DD-PBE0 on HSE06 geometries gives a titanium–nitrogen defect pair (Ti_Mg–N_O) in MgO (space group Fm-3m, #225) (charge +2, spin 1/2, about C2v symmetry, nucleus: Mg with 5 O at 2.06 to 2.10 Å and 1 N at 2.25 Å, 2.25 Å from the atom with the most spin) a quadrupole coupling eQVzz/h of ²⁵Mg of 1.41 MHz and a net spin on the atom (in its Voronoi cell) of -0.003 electrons.
r2SCAN on HSE06 geometries gives a silicon–magnesium defect pair (Si_Hf–Mg_Hf) in o-HfO2 (space group Pca21, #29) (charge -1, spin 1/2, about C1 symmetry, nucleus: Mg with 6 O at 2.03 to 2.40 Å, part of the defect, 2.84 Å from the atom with the most spin) (remark: this charge is never the stable one; the electron may be partly the host's own) a quadrupole coupling eQVzz/h of ²⁵Mg of -6.10 MHz and a net spin on the atom (in its Voronoi cell) of 0.000 electrons.
DD-PBE0 on HSE06 geometries gives Mg on Si's site next to Mg on Si's site in 4H-SiC (space group P63mc) (4H polytype, charge 0, spin 2, on the hexagonal site of Si and the quasi-cubic site of Si, about C1 symmetry, nucleus: Mg with 4 C at 2.06 to 2.13 Å, part of the defect, 2.06 Å from the atom with the most spin) (remark: a state with opposed spins is lower; the ground state is unsure) a quadrupole coupling eQVzz/h of ²⁵Mg of -6.13 MHz and a net spin on the atom (in its Voronoi cell) of 0.129 electrons.
DFT-HSE06 predicts that a magnesium–magnesium defect pair (Mg_Al–Mg_Al) in theta-Al2O3 (charge 0, spin 1, on the Al site with 6 O at a mean 1.93 Å and the Al site with 6 O at a mean 1.93 Å, about Ci symmetry, nucleus: Mg with 6 O at 1.96 to 2.13 Å, part of the defect, 2.13 Å from the atom with the most spin, mean of 2 alike) (remark: the sign means little, as η is near 1) has a quadrupole coupling eQVzz/h of ²⁵Mg of 8.70 MHz and a field-gradient asymmetry η of 0.93.
DD-PBE0 on HSE06 geometries gives a zinc–magnesium defect pair (Zn_Al–Mg_Al) in wurtzite AlN (space group P63mc, #186) (charge -1, spin 1/2, about Cs symmetry, nucleus: Mg with 4 N at 2.00 to 2.07 Å, part of the defect, 2.05 Å from the atom with the most spin) a quadrupole coupling eQVzz/h of ²⁵Mg of 7.52 MHz and a net spin on the atom (in its Voronoi cell) of 0.007 electrons.
DD-PBE0 on HSE06 geometries predicts that C on N's site next to Mg on B's site in h-BN (space group P63/mmc) (at the measured lattice, charge +1, spin 1/2, about Cs symmetry, nucleus: Mg with 3 N at 2.01 to 2.10 Å and 1 C at 2.10 Å, part of the defect, 2.01 Å from the atom with the most spin) has a quadrupole coupling eQVzz/h of ²⁵Mg of -13.4 MHz and a net spin on the atom (in its Voronoi cell) of 0.006 electrons.
PBEsol on HSE06 geometries predicts that Fe on Ga's site next to Mg on Ga's site in wurtzite GaN (space group P63mc) (charge -1, spin 5/2, about Cs symmetry, nucleus: Mg with 4 N at 2.03 to 2.05 Å, part of the defect, 3.16 Å from the atom with the most spin) (remark: the sign means little, as η is near 1) has a quadrupole coupling eQVzz/h of ²⁵Mg of -1.48 MHz.
DFT-HSE06 gives Mg on C's site next to O on C's site in C (space group Fd-3m) (charge -1, spin 1/2, about Cs symmetry, nucleus: Mg with 1 O at 1.75 Å and 10 C at 1.84 to 2.56 Å, part of the defect, 2.55 Å from the atom with the most spin) a quadrupole coupling eQVzz/h of ²⁵Mg of 15.8 MHz, a field-gradient asymmetry η of 0.17, a net spin on the atom (in its Voronoi cell) of 0.008 electrons, a net s spin on the atom (in its PAW sphere) of -0.001 electrons and a net d spin on the atom (in its PAW sphere) of 0.002 electrons.
PBEsol on HSE06 geometries predicts that a magnesium–hafnium defect pair (Mg_Ga–Hf_Ga) in monoclinic Ga2O3 (charge +1, spin 1/2, on the Ga site with 6 O at a mean 2.00 Å and the Ga site with 6 O at a mean 2.00 Å, about C1 symmetry, nucleus: Mg with 6 O at 1.98 to 2.12 Å, part of the defect, 2.12 Å from the atom with the most spin) (remark: the sign means little, as η is near 1) has a quadrupole coupling eQVzz/h of ²⁵Mg of 4.61 MHz.